Relaxed structures from a DFT study of one He atom in amorphous Ta3N5

They can include metastable forms, forms that only their symmetry keeps from distorting, and reference structures, such as a clean host or a free molecule. Many lattices were held, and may come from another functional. Learned potentials proposed many of the starting structures, and made any amorphous part.

A cell of the film with one added He (1 He, 70 N and 42 Ta atoms), relaxed in r2SCAN+rVV10:
113
Lattice="11.4739 -0.0054 -0.1285 -0.0057 10.9407 -0.2157 -0.1286 -0.2214 11.2567" pbc="T T T"
Ta 4.028 4.317 -0.054
N 1.311 8.024 -0.143
Ta 6.951 5.004 0.073
N 3.859 7.186 0.26
N 10.63 3.203 0.522
Ta 2.207 1.643 0.588
Ta 11 8.622 0.597
N 10.072 10.358 0.569
N 6.423 0.531 0.877
N 9.895 7.04 0.924
N 5.736 8.76 0.932
N 7.569 3.313 0.998
N 7.106 6.668 1.018
N 2.622 3.492 1.056
Ta 10.619 1.326 1.217
Ta 10.961 5.07 1.188
N 3.426 0.461 1.532
N 5.06 5 1.453
N 1.245 5.926 1.531
Ta 2.352 7.538 1.537
Ta 5.2 10.448 1.718
N 0.875 1.074 2.17
Ta 5.339 7.063 2.209
N 0.784 8.93 2.34
N 3.517 9.031 2.48
Ta 2.014 10.505 2.583
N 9.491 4.933 2.74
Ta 8.443 6.822 2.651
N 9.431 1.594 2.76
Ta 8.371 3.206 2.823
N 0.38 4.034 2.835
Ta 2.243 4.633 2.81
N 3.445 6.442 2.99
Ta 5.36 4.08 3.248
N 6.675 5.8 3.37
N 7.717 8.423 3.363
N 6.589 2.584 3.54
N 3.641 3.283 3.566
N 5.778 10.61 3.578
N 10.183 7.487 3.855
N 5.334 7.751 4.249
Ta 10.83 4.266 4.35
Ta 3.409 8.315 4.349
Ta 0.084 8.722 4.382
N 2.041 10.282 4.472
N 10.491 10.397 4.52
Ta 10.049 1.385 4.74
N 9.034 3.298 4.839
N 1.938 4.68 4.809
Ta 6.774 9.224 4.847
Ta 5.952 1.317 4.943
N 1.717 7.507 4.924
N 0.124 2.463 5.092
N 5.105 4.654 5.12
Ta 6.201 6.255 5.417
N 8.149 5.886 5.465
N 4.094 1.629 5.621
Ta 3.475 3.717 5.689
N 11.041 5.496 5.839
Ta 9.666 6.97 5.871
N 4.043 9.328 5.934
N 7.079 0.088 6.046
N 8.542 8.749 6.031
Ta 3.107 0.122 6.245
Ta 1.659 6.024 6.186
N 6.844 2.528 6.325
N 11.249 8.49 6.289
Ta 9.955 10.102 6.488
Ta 7.941 4.023 6.617
N 9.806 1.207 6.694
N 3.523 5.805 6.749
N 6.222 8.089 6.674
Ta 0.405 2.325 7.097
N 1.661 3.82 7.192
N 1.534 0.798 7.257
N 6.48 5.269 7.295
Ta 7.795 1.253 7.632
N 4.323 3.313 7.808
Ta 4.687 8.946 7.826
N 9.551 7.032 7.933
Ta 7.715 8.496 8.047
N 11.225 10.308 8.14
N 3.853 -0.051 8.216
N 8.595 3.103 8.153
Ta 4.784 5.188 8.173
N 8.612 10.271 8.208
N 1.067 6.471 8.257
Ta 0.16 8.294 8.393
N 11.256 2.921 8.7
Ta 4.534 1.752 8.934
N 4.276 7.337 8.853
N 2.001 8.97 8.853
N 6.445 1.202 9.034
Ta 0.992 4.633 8.962
Ta 1.694 -0.007 9.111
N 6.104 9.2 9.129
N 2.673 4.994 9.828
Ta 9.373 6.544 9.825
N 7.635 7.367 9.78
Ta 10.06 10.568 9.798
Ta 9.764 3.32 9.906
Ta 2.563 7.094 9.894
N 10.416 8.457 9.877
N 2.811 1.521 10.016
N 5.476 5.445 10.08
N 8.412 4.78 10.207
N 10.965 5.078 10.212
Ta 5.773 7.585 10.448
N 9.031 1.302 10.476
He 3.923 9.916 10.48
N 0.491 0.435 10.73
N 5.188 2.739 10.696
Ta 6.946 1.588 11.003

A cell of the film with one added He (1 He, 70 N and 42 Ta atoms), relaxed in r2SCAN+rVV10:
113
Lattice="11.4739 -0.0054 -0.1285 -0.0057 10.9407 -0.2157 -0.1286 -0.2214 11.2567" pbc="T T T"
Ta 4.026 4.31 -0.054
N 1.311 8.021 -0.137
Ta 6.945 5.004 0.082
N 3.847 7.158 0.267
N 10.636 3.216 0.518
Ta 2.221 1.636 0.569
Ta 11.02 8.617 0.595
N 10.162 10.39 0.574
He 8.043 9.266 0.701
N 6.44 0.527 0.885
N 9.888 7.05 0.928
N 5.685 8.753 0.921
N 7.578 3.316 1.003
N 7.093 6.674 1.023
N 2.628 3.486 1.065
Ta 10.645 1.348 1.238
Ta 10.953 5.075 1.194
N 3.43 0.417 1.477
N 5.059 4.993 1.457
N 1.235 5.926 1.545
Ta 2.353 7.528 1.548
Ta 5.195 10.446 1.701
N 0.905 1.089 2.177
Ta 5.323 7.06 2.211
N 0.783 8.93 2.35
N 3.511 9.017 2.491
Ta 2.018 10.496 2.576
N 9.489 4.939 2.75
Ta 8.435 6.824 2.66
N 9.439 1.601 2.767
Ta 8.373 3.21 2.83
N 0.373 4.024 2.835
Ta 2.237 4.621 2.812
N 3.442 6.43 2.995
Ta 5.358 4.083 3.255
N 6.668 5.806 3.376
N 7.715 8.429 3.37
N 6.591 2.589 3.544
N 3.641 3.279 3.575
N 5.759 10.61 3.579
N 10.177 7.492 3.864
N 5.328 7.753 4.255
Ta 10.836 4.267 4.357
Ta 3.407 8.316 4.362
Ta 0.079 8.725 4.388
N 2.049 10.292 4.467
N 10.486 10.399 4.529
Ta 10.047 1.388 4.75
N 9.037 3.302 4.847
N 1.928 4.677 4.812
Ta 6.767 9.23 4.849
Ta 5.953 1.316 4.94
N 1.712 7.509 4.927
N 0.125 2.462 5.1
N 5.103 4.658 5.127
Ta 6.196 6.261 5.426
N 8.145 5.893 5.47
N 4.099 1.633 5.63
Ta 3.473 3.718 5.694
N 11.039 5.5 5.845
Ta 9.662 6.974 5.881
N 7.09 0.094 6.04
N 8.538 8.752 6.041
N 4.031 9.329 5.95
Ta 3.105 0.127 6.243
Ta 1.656 6.026 6.189
N 6.842 2.531 6.329
N 11.249 8.492 6.299
Ta 9.954 10.103 6.499
Ta 7.938 4.026 6.62
N 9.812 1.21 6.706
N 3.52 5.808 6.748
N 6.211 8.101 6.685
Ta 0.406 2.324 7.104
N 1.662 3.82 7.196
N 1.538 0.798 7.259
N 6.479 5.275 7.301
Ta 7.8 1.259 7.633
N 4.328 3.317 7.807
Ta 4.662 8.952 7.847
N 9.557 7.041 7.943
Ta 7.705 8.508 8.055
N 11.243 10.31 8.147
N 3.849 -0.042 8.23
N 8.594 3.108 8.155
Ta 4.784 5.191 8.174
N 8.618 10.274 8.219
N 1.071 6.477 8.261
Ta 0.159 8.299 8.404
N 11.249 2.93 8.699
Ta 4.549 1.76 8.934
N 4.272 7.324 8.858
N 2.023 8.967 8.859
N 6.458 1.199 9.041
Ta 0.986 4.637 8.962
Ta 1.725 -0.005 9.111
N 6.082 9.206 9.144
N 2.666 4.987 9.832
Ta 9.361 6.554 9.835
N 7.618 7.367 9.773
Ta 10.087 10.587 9.807
Ta 9.762 3.332 9.909
Ta 2.56 7.088 9.897
N 10.408 8.471 9.883
N 2.828 1.554 10.005
N 5.471 5.438 10.083
N 8.406 4.786 10.213
N 10.958 5.089 10.212
Ta 5.749 7.579 10.444
N 9.041 1.307 10.484
N 0.522 0.463 10.716
N 5.203 2.742 10.699
Ta 6.957 1.588 11.009

A cell of the film with one added He (1 He, 70 N and 42 Ta atoms), relaxed in r2SCAN+rVV10:
113
Lattice="11.4739 -0.0054 -0.1285 -0.0057 10.9407 -0.2157 -0.1286 -0.2214 11.2567" pbc="T T T"
N 1.283 7.997 -0.154
Ta 4.003 4.297 -0.047
Ta 6.932 5.01 0.077
N 3.841 7.176 0.254
N 10.61 3.194 0.535
Ta 2.188 1.612 0.562
Ta 10.976 8.605 0.584
N 10.044 10.34 0.556
N 6.424 0.524 0.875
N 9.883 7.019 0.914
N 5.715 8.759 0.916
N 7.537 3.307 0.987
N 7.084 6.681 1.012
N 2.611 3.451 1.068
Ta 10.595 1.301 1.206
Ta 10.948 5.051 1.191
N 5.044 4.999 1.446
N 3.409 0.4 1.466
N 1.26 5.866 1.485
Ta 2.323 7.5 1.525
Ta 5.184 10.442 1.692
N 0.858 1.009 2.122
Ta 5.304 7.071 2.2
N 0.766 8.884 2.328
N 3.514 8.986 2.462
Ta 2.008 10.44 2.545
Ta 8.416 6.822 2.645
N 9.449 4.918 2.721
N 9.419 1.563 2.757
Ta 8.358 3.174 2.798
Ta 2.251 4.619 2.817
N 0.362 4.065 2.881
N 3.42 6.423 2.991
Ta 5.384 4.085 3.239
N 6.66 5.827 3.362
N 7.714 8.437 3.355
N 6.582 2.561 3.525
N 3.679 3.303 3.545
N 5.734 10.596 3.571
N 10.166 7.47 3.853
He 1.986 1.8 4.131
N 5.313 7.752 4.246
Ta 10.745 4.277 4.35
Ta 3.379 8.298 4.35
Ta 0.069 8.703 4.386
N 2.05 10.232 4.44
N 10.489 10.392 4.526
Ta 9.996 1.376 4.755
N 8.966 3.284 4.824
N 1.984 4.645 4.823
Ta 6.756 9.223 4.828
Ta 5.934 1.307 4.924
N 1.693 7.471 4.917
N 0.034 2.496 5.122
N 5.135 4.646 5.12
Ta 6.193 6.262 5.417
N 8.139 5.873 5.461
N 4.081 1.612 5.622
Ta 3.508 3.712 5.706
N 11.033 5.485 5.836
Ta 9.65 6.96 5.878
N 3.999 9.298 5.949
N 7.083 0.086 6.014
N 8.525 8.732 6.032
Ta 3.09 0.101 6.239
Ta 1.654 5.989 6.182
N 6.803 2.516 6.333
N 11.235 8.47 6.286
Ta 9.936 10.083 6.485
Ta 7.901 4.012 6.617
N 9.773 1.188 6.706
N 6.197 8.096 6.674
N 3.525 5.79 6.75
Ta 0.384 2.318 7.099
N 1.503 0.773 7.225
N 1.651 3.8 7.201
N 6.473 5.281 7.306
Ta 7.772 1.244 7.622
N 4.321 3.308 7.805
Ta 4.65 8.938 7.838
N 9.543 7.016 7.934
Ta 7.689 8.488 8.046
N 8.573 3.093 8.147
N 11.21 10.281 8.129
N 3.823 -0.057 8.214
Ta 4.778 5.185 8.179
N 8.589 10.258 8.207
N 1.061 6.453 8.251
Ta 0.146 8.272 8.392
N 11.232 2.908 8.699
N 4.262 7.315 8.848
Ta 4.514 1.747 8.931
N 1.998 8.955 8.851
N 6.424 1.186 9.028
Ta 0.977 4.618 8.963
Ta 1.679 -0.023 9.091
N 6.073 9.196 9.135
N 2.658 4.977 9.832
Ta 9.35 6.527 9.824
N 7.613 7.357 9.77
Ta 10.043 10.554 9.786
Ta 9.743 3.307 9.906
Ta 2.549 7.081 9.889
N 10.397 8.444 9.868
N 2.77 1.53 9.985
N 5.459 5.436 10.085
N 8.388 4.765 10.201
N 10.942 5.06 10.209
Ta 5.749 7.583 10.441
N 9.017 1.293 10.476
N 0.465 0.422 10.701
N 5.156 2.719 10.69
Ta 6.929 1.58 10.991

A cell of the film with one added He (1 He, 70 N and 42 Ta atoms), relaxed in r2SCAN+rVV10:
113
Lattice="11.4739 -0.0054 -0.1285 -0.0057 10.9407 -0.2157 -0.1286 -0.2214 11.2567" pbc="T T T"
N 1.339 8.036 -0.135
Ta 4.054 4.322 -0.047
Ta 6.975 5.009 0.082
N 3.888 7.192 0.27
N 10.669 3.225 0.52
Ta 2.25 1.641 0.577
Ta 11.034 8.629 0.598
N 10.134 10.382 0.57
N 6.434 0.547 0.871
N 9.926 7.05 0.935
N 5.77 8.762 0.945
N 7.6 3.322 1.009
N 7.135 6.665 1.04
N 2.661 3.487 1.068
Ta 10.678 1.351 1.215
Ta 10.995 5.087 1.191
N 3.456 0.42 1.482
N 5.082 5.003 1.465
N 1.286 5.923 1.52
Ta 2.384 7.541 1.545
Ta 5.224 10.448 1.712
N 0.93 1.09 2.174
Ta 5.368 7.061 2.229
He 8.261 10.442 2.244
N 0.811 8.934 2.351
N 3.546 9.03 2.493
Ta 2.045 10.502 2.58
Ta 8.462 6.81 2.672
N 9.503 1.635 2.763
Ta 8.409 3.219 2.83
N 0.411 4.047 2.838
Ta 2.277 4.634 2.814
N 9.527 4.94 2.755
N 3.465 6.447 2.999
Ta 5.393 4.071 3.255
N 6.696 5.783 3.384
N 7.705 8.374 3.42
N 6.628 2.578 3.546
N 3.668 3.28 3.574
N 5.792 10.605 3.587
N 10.204 7.497 3.868
N 5.342 7.737 4.272
Ta 10.872 4.272 4.359
Ta 3.431 8.321 4.364
Ta 0.104 8.733 4.392
N 2.073 10.296 4.473
N 10.503 10.403 4.527
Ta 10.082 1.399 4.752
N 1.962 4.683 4.814
Ta 5.982 1.314 4.944
N 9.068 3.304 4.852
N 1.738 7.518 4.939
Ta 6.773 9.222 4.886
N 0.162 2.468 5.103
N 5.137 4.645 5.128
Ta 6.223 6.251 5.431
N 8.175 5.889 5.473
N 4.126 1.635 5.63
Ta 3.503 3.718 5.696
N 11.07 5.508 5.846
Ta 9.688 6.977 5.882
N 4.077 9.341 5.946
N 7.113 0.093 6.053
N 8.559 8.754 6.05
Ta 3.135 0.131 6.247
Ta 1.689 6.027 6.193
N 6.874 2.53 6.331
N 11.27 8.5 6.301
Ta 9.975 10.109 6.498
Ta 7.968 4.026 6.622
N 9.842 1.216 6.707
N 6.235 8.095 6.701
N 3.556 5.811 6.751
Ta 0.435 2.331 7.108
N 1.69 3.828 7.201
N 1.565 0.804 7.263
N 6.507 5.273 7.305
Ta 7.827 1.263 7.641
N 4.352 3.322 7.809
N 9.573 7.039 7.944
Ta 4.687 8.958 7.854
Ta 7.732 8.508 8.063
N 11.263 10.317 8.149
N 3.872 -0.037 8.233
N 8.623 3.112 8.159
Ta 4.812 5.196 8.182
N 8.639 10.278 8.223
N 1.1 6.484 8.262
Ta 0.193 8.307 8.404
N 11.281 2.936 8.705
Ta 4.568 1.767 8.938
N 4.3 7.33 8.86
N 2.05 8.978 8.857
N 6.478 1.208 9.04
Ta 1.018 4.645 8.966
Ta 1.741 0.005 9.116
N 6.108 9.214 9.15
N 2.697 5.002 9.838
Ta 9.393 6.556 9.834
N 7.654 7.383 9.793
Ta 10.096 10.583 9.802
Ta 9.791 3.336 9.91
Ta 2.592 7.101 9.903
N 10.442 8.469 9.881
N 2.843 1.558 10.006
N 5.501 5.457 10.09
N 8.433 4.79 10.211
N 10.988 5.097 10.213
N 9.067 1.317 10.479
Ta 5.787 7.598 10.457
N 0.534 0.459 10.727
N 5.227 2.758 10.695
Ta 6.978 1.6 11.005

A cell of the film with one added He (1 He, 70 N and 42 Ta atoms), relaxed in r2SCAN+rVV10:
113
Lattice="11.496 -0.0152 -0.0199 -0.0121 10.8739 -0.235 -0.017 -0.2345 10.8884" pbc="T T T"
N 4.523 7.466 0.003
N 0.587 0.698 0.258
Ta 2.396 1.857 0.358
N 1.064 3.431 0.424
Ta 2.524 7.864 0.486
N 4.502 1.306 0.659
Ta 10.328 3.842 0.82
Ta 6.627 1.055 0.931
N 8.433 4.546 0.918
Ta 10.214 0.527 1.009
He 9.741 6.921 1.098
N 6.926 7.222 1.223
N 9.329 9.501 1.155
N 0.866 8.395 1.468
Ta 1.831 4.87 1.618
N 3.42 9.388 1.646
Ta 5.19 8.341 1.798
N 6.035 10.099 1.832
N 8.465 1.263 1.963
N 2.271 0.985 2.11
N 0.162 5.535 2.223
N 2.791 6.57 2.246
Ta 7.107 5.435 2.252
Ta 1.287 10.158 2.251
Ta 4.173 0.401 2.351
N 10.694 3.119 2.694
N 11 0.095 2.821
N 5.915 1.559 2.87
N 5.358 4.679 2.865
N 2.303 3.9 3.238
Ta 0.836 7.318 3.186
Ta 9.614 9.591 3.2
N 7.801 3.682 3.542
N 5.088 7.34 3.489
N 10.49 7.921 3.542
Ta 9.181 2.278 3.591
N 7.788 6.339 3.802
N 7.767 9.056 3.85
Ta 3.769 5.73 3.86
N 1.542 9.241 3.942
Ta 6.751 0.016 4.01
Ta 5.897 3.15 4.101
Ta 0.036 4.44 4.117
N 3.622 1.132 4.248
N 1.7 6.093 4.58
N 5.352 9.813 4.614
N 8.69 0.526 4.704
N 10.33 5.726 4.701
Ta 6.459 7.97 4.761
Ta 2.584 2.641 4.912
N 4.229 3.976 5.131
Ta 8.377 5.083 5.199
N 10.615 9.706 5.21
N 9.973 3.159 5.304
N 6.115 1.42 5.436
N 0.96 1.14 5.488
Ta 10.245 7.602 5.614
Ta 1.049 10.06 5.674
N 3.975 6.454 5.811
Ta 4.38 0.354 5.925
N 6.85 3.808 5.933
N 1.087 3.907 5.87
N 6.76 6.245 6.027
Ta 9.154 10.591 6.253
N 0.477 7.71 6.383
Ta 11.363 2.383 6.469
N 3.011 9.894 6.464
Ta 1.834 5.905 6.576
N 3.217 2.062 6.666
Ta 5.256 4.903 6.676
N 6.138 8.644 6.808
N 8.825 8.63 6.758
N 9.26 6.069 6.86
Ta 6.708 2.249 7.248
Ta 4.317 7.705 7.324
Ta 7.658 7.182 7.526
N 10.213 0.966 7.58
N 7.602 0.321 7.693
N 0.66 9.935 7.834
N 2.495 7.469 7.869
N 5.11 0.773 7.968
N 2.891 4.682 7.98
N 5.412 3.497 8.105
N 0.421 5.768 8.1
N 8.217 2.928 8.345
N 5.185 6.273 8.319
Ta 3.825 2.235 8.417
N 0.607 2.573 8.419
Ta 6.25 9.896 8.396
Ta 0.609 7.97 8.496
Ta 2.748 9.906 8.488
Ta 10.021 5.819 8.8
N 4.5 9.198 8.869
N 7.978 5.766 9.148
Ta 0.172 0.712 9.185
N 7.212 8.209 9.251
N 2.447 0.823 9.376
Ta 8.536 1.187 9.362
Ta 1.167 4.199 9.38
N 10.288 7.629 9.394
N 9.918 10.478 9.62
Ta 3.899 5.138 9.688
N 1.802 8.721 9.888
Ta 7.473 3.981 10.038
N 3.245 3.299 10.126
N 10.795 4.684 10.149
N 7.372 10.488 10.126
Ta 8.901 8.976 10.218
Ta 6.324 6.708 10.311
N 7.05 2.102 10.462
N 9.945 2.014 10.641
N 5.783 4.753 10.564
N 2.205 5.724 10.583

A cell of the film with one added He (1 He, 70 N and 42 Ta atoms), relaxed in r2SCAN+rVV10:
113
Lattice="11.496 -0.0152 -0.0199 -0.0121 10.8739 -0.235 -0.017 -0.2345 10.8884" pbc="T T T"
N 4.528 7.484 0.008
N 0.572 0.708 0.239
Ta 2.36 1.839 0.335
N 1.071 3.43 0.421
Ta 2.528 7.849 0.485
N 4.505 1.223 0.614
Ta 10.334 3.863 0.832
Ta 6.591 1.042 0.917
N 8.453 4.583 0.926
Ta 10.204 0.526 1.014
N 9.341 9.485 1.149
N 6.934 7.228 1.227
He 4.388 3.563 1.336
N 0.87 8.393 1.471
Ta 1.827 4.872 1.616
N 3.414 9.379 1.669
Ta 5.19 8.347 1.813
N 6.029 10.1 1.855
N 8.45 1.225 2.002
N 2.267 0.986 2.087
N 0.151 5.533 2.206
N 2.808 6.562 2.242
Ta 4.161 0.391 2.343
Ta 7.166 5.487 2.291
Ta 1.295 10.145 2.261
N 10.707 3.107 2.694
N 11.008 0.095 2.815
N 5.886 1.594 2.857
N 5.428 4.765 2.948
N 2.304 3.899 3.233
Ta 0.814 7.312 3.185
Ta 9.614 9.598 3.199
N 7.836 3.699 3.544
N 5.091 7.379 3.516
N 10.477 7.918 3.533
Ta 9.194 2.274 3.591
N 7.847 6.38 3.838
N 7.774 9.086 3.839
Ta 3.781 5.744 3.864
N 1.529 9.224 3.948
Ta 6.756 0.047 4.004
Ta 5.941 3.17 4.108
Ta 0.049 4.434 4.116
N 3.576 1.081 4.249
N 1.695 6.092 4.57
N 5.385 9.832 4.636
N 8.686 0.546 4.726
N 10.36 5.728 4.711
Ta 6.482 7.992 4.771
Ta 2.592 2.637 4.904
N 4.239 3.962 5.122
Ta 8.407 5.081 5.222
N 10.603 9.705 5.205
N 9.975 3.172 5.31
N 6.097 1.446 5.427
N 0.947 1.131 5.488
Ta 10.239 7.606 5.609
Ta 1.038 10.055 5.675
N 3.971 6.448 5.811
Ta 4.369 0.341 5.914
N 6.876 3.811 5.946
N 1.097 3.898 5.861
N 6.762 6.245 6.022
Ta 9.146 10.594 6.259
N 0.469 7.711 6.38
Ta 11.363 2.383 6.465
N 3.003 9.886 6.457
Ta 1.822 5.914 6.567
N 3.215 2.056 6.657
Ta 5.262 4.904 6.661
N 6.138 8.639 6.812
N 8.812 8.625 6.753
N 9.263 6.069 6.867
Ta 6.703 2.247 7.248
Ta 4.318 7.701 7.32
Ta 7.649 7.175 7.53
N 10.206 0.969 7.578
N 7.597 0.325 7.699
N 0.646 9.921 7.827
N 2.491 7.483 7.86
N 5.109 0.755 7.967
N 2.871 4.707 7.963
N 5.39 3.488 8.081
N 0.413 5.773 8.095
N 5.184 6.269 8.312
Ta 3.825 2.208 8.405
N 0.599 2.568 8.414
N 8.203 2.931 8.364
Ta 6.249 9.895 8.397
Ta 0.604 7.959 8.497
Ta 2.743 9.883 8.482
Ta 10.015 5.817 8.812
N 4.498 9.192 8.865
N 7.974 5.765 9.146
Ta 0.165 0.695 9.163
N 7.205 8.205 9.256
N 2.426 0.803 9.352
Ta 8.527 1.196 9.382
Ta 1.168 4.19 9.361
N 10.287 7.624 9.411
N 9.908 10.482 9.619
Ta 3.894 5.119 9.658
N 1.796 8.709 9.891
N 3.217 3.278 10.075
Ta 7.479 3.99 10.056
N 10.802 4.672 10.14
N 7.368 10.488 10.127
Ta 8.901 8.97 10.217
Ta 6.314 6.711 10.317
N 7.048 2.118 10.495
N 5.774 4.751 10.544
N 2.218 5.714 10.581
N 9.916 2.025 10.67

A cell of the film with one added He (1 He, 70 N and 42 Ta atoms), relaxed in r2SCAN+rVV10:
113
Lattice="11.496 -0.0152 -0.0199 -0.0121 10.8739 -0.235 -0.017 -0.2345 10.8884" pbc="T T T"
He 11.387 9.303 -0.08
N 4.559 7.5 0.034
N 0.565 0.796 0.22
Ta 2.377 1.863 0.349
N 1.073 3.456 0.421
Ta 2.566 7.85 0.504
N 4.525 1.305 0.653
Ta 10.343 3.887 0.832
Ta 6.592 1.08 0.923
N 8.451 4.601 0.929
Ta 10.199 0.568 1.02
N 6.971 7.247 1.22
N 9.291 9.522 1.156
N 0.944 8.382 1.539
Ta 1.856 4.865 1.628
N 3.453 9.389 1.699
Ta 5.23 8.365 1.82
N 6.064 10.127 1.835
N 8.476 1.283 1.971
N 2.278 0.963 2.077
N 0.178 5.535 2.225
Ta 7.14 5.479 2.268
N 2.825 6.55 2.261
Ta 1.346 10.126 2.337
Ta 4.179 0.41 2.361
N 10.711 3.111 2.693
N 11.037 0.07 2.791
N 5.911 1.584 2.875
N 5.389 4.697 2.867
N 2.316 3.879 3.237
Ta 0.847 7.285 3.221
Ta 9.63 9.593 3.185
N 7.827 3.709 3.54
N 5.137 7.336 3.496
N 10.504 7.927 3.534
Ta 9.189 2.295 3.591
N 7.835 6.363 3.824
N 7.784 9.077 3.844
Ta 3.807 5.728 3.859
Ta 6.764 0.033 4.005
N 1.573 9.208 4.013
Ta 5.931 3.172 4.1
Ta 0.056 4.429 4.121
N 3.582 1.081 4.256
N 1.728 6.066 4.589
N 5.371 9.82 4.606
N 8.701 0.548 4.702
N 10.375 5.737 4.707
Ta 6.493 7.986 4.774
Ta 2.596 2.633 4.921
N 4.251 3.97 5.126
Ta 8.407 5.089 5.21
N 10.62 9.712 5.211
N 9.985 3.183 5.307
N 6.107 1.433 5.431
N 0.962 1.135 5.5
Ta 10.252 7.614 5.608
Ta 1.044 10.057 5.713
N 3.997 6.454 5.811
Ta 4.384 0.344 5.926
N 6.874 3.815 5.935
N 1.108 3.892 5.868
N 6.774 6.248 6.032
Ta 9.154 10.602 6.244
N 0.485 7.717 6.38
Ta 11.366 2.387 6.47
N 3.021 9.898 6.488
Ta 1.856 5.891 6.582
N 3.236 2.06 6.667
Ta 5.273 4.91 6.675
N 8.812 8.637 6.731
N 6.145 8.655 6.807
N 9.275 6.081 6.854
Ta 6.717 2.256 7.246
Ta 4.33 7.711 7.32
Ta 7.665 7.193 7.526
N 10.22 0.971 7.566
N 7.612 0.337 7.69
N 2.508 7.458 7.855
N 0.662 9.918 7.864
N 5.127 0.78 7.972
N 2.908 4.675 7.976
N 5.421 3.502 8.103
N 0.431 5.767 8.097
N 8.225 2.947 8.347
N 5.194 6.281 8.322
Ta 3.84 2.234 8.42
N 0.61 2.59 8.418
Ta 6.252 9.917 8.394
Ta 0.627 7.942 8.482
Ta 2.753 9.897 8.511
Ta 10.017 5.825 8.795
N 4.511 9.201 8.87
N 7.981 5.773 9.14
Ta 0.171 0.725 9.165
N 7.214 8.221 9.247
N 10.258 7.645 9.342
N 2.462 0.825 9.367
Ta 8.534 1.216 9.375
Ta 1.176 4.209 9.385
N 9.899 10.524 9.631
Ta 3.921 5.126 9.685
N 1.853 8.668 9.888
N 3.257 3.296 10.126
Ta 7.493 4 10.05
N 7.354 10.51 10.119
N 10.819 4.721 10.159
Ta 8.873 9.01 10.216
Ta 6.339 6.726 10.318
N 7.054 2.13 10.473
N 5.797 4.769 10.566
N 2.241 5.727 10.589
N 9.915 2.072 10.657

A cell of the film with one added He (1 He, 70 N and 42 Ta atoms), relaxed in r2SCAN+rVV10:
113
Lattice="11.496 -0.0152 -0.0199 -0.0121 10.8739 -0.235 -0.017 -0.2345 10.8884" pbc="T T T"
N 4.506 7.567 0.034
N 0.55 0.732 0.241
Ta 2.365 1.86 0.354
N 1.052 3.435 0.417
Ta 2.506 7.796 0.515
N 4.502 1.382 0.725
Ta 10.302 3.88 0.846
Ta 6.547 1.075 0.932
N 8.417 4.595 0.932
Ta 10.196 0.535 1.024
N 6.92 7.234 1.221
N 9.312 9.501 1.157
N 0.851 8.391 1.485
Ta 1.808 4.851 1.626
Ta 5.155 8.388 1.836
N 3.39 9.368 1.807
N 6.012 10.134 1.811
N 8.427 1.237 2.009
N 2.252 0.948 2.074
N 0.122 5.512 2.205
Ta 7.098 5.482 2.264
N 2.771 6.548 2.251
Ta 1.293 10.118 2.297
Ta 4.142 0.415 2.428
N 10.679 3.097 2.698
N 10.996 0.09 2.821
N 5.887 1.581 2.898
N 5.355 4.685 2.875
N 2.276 3.879 3.243
Ta 0.775 7.293 3.194
Ta 9.597 9.605 3.206
N 7.804 3.692 3.55
N 5.092 7.31 3.497
N 10.445 7.914 3.539
Ta 9.165 2.264 3.592
N 7.799 6.352 3.822
N 7.743 9.065 3.813
Ta 3.761 5.715 3.858
Ta 6.748 0.032 4.002
N 1.495 9.19 3.982
Ta 5.915 3.168 4.101
Ta 0.017 4.422 4.123
N 3.53 1.088 4.275
N 1.664 6.077 4.569
N 5.316 9.824 4.551
N 8.675 0.525 4.73
N 10.328 5.723 4.708
Ta 6.466 7.956 4.745
Ta 2.565 2.661 4.948
N 4.221 3.958 5.129
Ta 8.379 5.071 5.213
N 10.583 9.696 5.212
N 9.951 3.169 5.316
N 6.089 1.416 5.444
N 0.928 1.135 5.502
Ta 10.216 7.601 5.617
Ta 1.012 10.055 5.688
N 3.944 6.424 5.801
Ta 4.363 0.332 5.908
N 6.847 3.802 5.947
N 1.073 3.895 5.871
N 6.744 6.231 6.021
Ta 9.137 10.591 6.272
N 0.443 7.698 6.39
Ta 11.334 2.379 6.476
N 2.975 9.907 6.455
Ta 1.807 5.938 6.568
N 3.21 2.053 6.684
Ta 5.241 4.897 6.673
N 6.137 8.644 6.753
N 8.804 8.625 6.769
N 9.243 6.063 6.87
Ta 6.691 2.251 7.257
Ta 4.316 7.702 7.295
Ta 7.632 7.169 7.524
N 10.198 0.969 7.588
N 7.592 0.338 7.693
N 2.48 7.508 7.829
N 0.632 9.912 7.842
N 5.108 0.75 7.98
N 2.847 4.72 7.975
N 5.375 3.493 8.102
N 0.401 5.783 8.115
N 5.167 6.277 8.307
Ta 3.827 2.179 8.428
N 0.591 2.567 8.424
N 8.19 2.943 8.364
Ta 6.26 9.891 8.364
Ta 0.585 7.946 8.516
Ta 2.719 9.863 8.47
Ta 9.987 5.823 8.82
N 4.506 9.176 8.766
Ta 0.156 0.695 9.177
N 7.95 5.781 9.153
N 7.19 8.214 9.243
N 2.434 0.79 9.377
Ta 8.511 1.21 9.397
Ta 1.14 4.191 9.365
N 10.261 7.63 9.423
N 9.892 10.493 9.63
Ta 3.877 5.095 9.657
N 1.799 8.668 9.898
N 3.229 3.277 10.11
Ta 7.449 4.004 10.055
N 10.776 4.672 10.142
N 7.333 10.511 10.116
Ta 8.871 8.991 10.226
Ta 6.282 6.744 10.323
N 7.033 2.132 10.488
N 5.755 4.785 10.561
N 2.21 5.708 10.587
He 3.671 10.022 10.618
N 9.888 2.039 10.689
